DFT results

When MnAl6C4 (P-3m1) is calculated with r2SCAN, the magnetic moment is 0.0 μB/atom.